With HSE06, we obtain for Li1 S1 Te1 Y1 (No. 166) a computed energy band gap of 2.84 eV.
With HSE06, we obtain for L10 FePt (No. 123) (uniaxial strain ∥ [100]: +3%) a computed energy band gap of 0.00 eV.
Calculations on half-Heusler NaZnSb (No. 216) with LDA (remark: doubtful: the gap is so narrow that the bands may be crossed or inverted) yield a computed energy band gap of 0.12 eV.
With QSGW, we obtain for Cd1 Mg1 O6 Sn2 (No. 6) a computed energy band gap of 4.25 eV.
Calculations on As1 H1 Sr1 Zn1 (No. 156) with GW (G0W0@HSE06) yield a computed energy band gap of 2.31 eV.
With HSE06, we obtain for Pd2 Sc1 (No. 70) a computed energy band gap of 0.00 eV.
With MGGAC, we obtain for AgAlS2 (P3m1) a computed energy band gap of 2.79 eV. Experimentally, AgAlS2 (chalcopyrite, I-42d) has a band gap of 3.13 eV.
With GW (G0W0@r2SCAN), we obtain for Pb6 S5 Te1 (No. 12) a computed energy band gap of 0.88 eV.
With B1WC, we obtain for In2 N4 Sc1 Y1 (No. 119) ((001) biaxial strain, ε = +1.5%) a computed energy band gap of 2.15 eV.
With PBEsol, we obtain for Ag1 Pd2 Zn6 (No. 189) a computed energy band gap of 0.00 eV.
Calculations on K1 Lu1 Te2 (No. 166) with HSE06 yield a computed energy band gap of 2.07 eV.
Calculations on Hf3 O8 Si1 (No. 71) with PBEsol yield a computed energy band gap of 2.68 eV.